{"compound": "MgScPdIn", "space_group": "F-43m", "method": "DFT-LDA", "ΔHf [eV per atom]": -0.6}
{"compound": "ordered Cd0.5Zn0.5O", "space_group": "Pmc21, No. 26", "method": "MS2", "remark": "doubtful: the gap is so narrow that the bands may be crossed or inverted", "computed min. direct gap [eV]": 0.098}
{"compound": "ZnTl2SnAs4", "space_group": "I-42m, No. 121", "method": "HSE06 hybrid DFT", "ΔHf [eV per atom]": -0.1}
{"compound": "KHSe", "space_group": "R3m, No. 160", "method": "HSE03", "elastic constant C13 [GPa]": 7.90, "elastic constant C33 [GPa]": 16.44, "elastic constant C44 [GPa]": 8.59, "isotropic Poisson ratio (VRH)": 0.330, "longitudinal acoustic velocity (polycrystalline average) [km s⁻¹]": 2.792, "isotropic aggregate VS [km s⁻¹]": 1.405}
{"compound": "Sr3AlPO3", "space_group": "P63/mmc, No. 194", "method": "mTASK", "remark": "doubtful", "directionally averaged hole effective mass (harmonic mean) [m_e]": 1.085}
{"compound": "hexagonal diamond silicon", "system": "under +1.5% shear between [1-100] and [0001]", "method": "PET-MAD-S 1.6 (machine-learned potential)", "lowest Γ-point phonon frequency excluding acoustic modes (imaginary reported as negative) [cm⁻¹]": 119.5}
{"compound": "LaAgGaIn", "space_group": "F-43m, No. 216", "method": "HSE06 hybrid DFT", "remark": "doubtful: it includes the strain energy of another functional's geometry", "ΔHf [eV per atom]": -0.5}
{"compound": "SrClI", "space_group": "P4/nmm, No. 129", "system": "lattice fixed to that of SrBrI", "method": "evGW0@r2SCAN", "computed bandgap energy [eV]": 6.2}
{"compound": "ordered Sn0.25Ge1.75C", "space_group": "P3m1, No. 156", "method": "PET-MAD-S 1.6 (machine-learned potential)", "remark": "without LO-TO splitting", "maximum zone-center phonon frequency (no LO-TO splitting) [cm⁻¹]": 706}
{"compound": "BaAu2In", "space_group": "R-3m, No. 166", "method": "PET-OMat-S (machine-learned potential)", "elastic constant C44 [GPa]": 13.77, "isotropic Poisson ratio (VRH)": 0.353, "longitudinal acoustic velocity (polycrystalline average) [km s⁻¹]": 2.612, "isotropic aggregate VS [km s⁻¹]": 1.244, "Debye temperature from elastic constants [K]": 136.1}
{"compound": "TiNbAl6", "space_group": "P4/mmm, No. 123", "method": "HSE06 hybrid DFT", "volume per atom [Å³ per atom]": 16}
{"compound": "ordered Sc0.75Al0.25N", "space_group": "I4/mmm, No. 139", "method": "r2SCANh", "computed min. direct gap [eV]": 1.386}
{"compound": "HfSSe", "space_group": "P3m1, No. 156", "system": "under biaxial strain of +1% in the (0001) plane", "method": "rVV10", "computed min. direct gap [eV]": 1.021}
{"compound": "ZrCoNiSi2", "space_group": "I-4m2, No. 119", "method": "DFT (PBEsol)", "bulk modulus B0 [GPa]": 179}
{"compound": "Mo2Co", "space_group": "I4/mcm, No. 140", "method": "BEEF-vdW", "remark": "without LO-TO splitting", "maximum zone-center phonon frequency (no LO-TO splitting) [cm⁻¹]": 322}
{"compound": "HfTa3Rh4", "space_group": "Cm, No. 8", "system": "under biaxial strain of +0.8% in the (001) plane", "method": "optB86b-vdW", "DOS near EF (about ±0.2 eV) [states/eV per atom]": 0.800}